Simulation summary

AgZn3 (Imm2) | DFT (r2SCAN) | colour CIELAB (L*): 86 | colour CIELAB (a*): -1 | colour CIELAB (b*): -6 | colour CIELAB (C*): 6
Y3S4 (I4/mmm) | DFT (r2SCAN) | colour CIELAB (L*): 42 | colour CIELAB (a*): -1 | colour CIELAB (b*): -11 | colour CIELAB (C*): 11
HfRu4Zn2Ge (P4/mmm) | DFT (r2SCAN) | colour CIELAB (L*): 71 | colour CIELAB (a*): 3 | colour CIELAB (b*): -4 | colour CIELAB (C*): 5
Nb5SiB2 (I4/mcm) | DFT (r2SCAN) | colour CIELAB (L*): 77 | colour CIELAB (a*): -1 | colour CIELAB (b*): 3 | colour CIELAB (C*): 3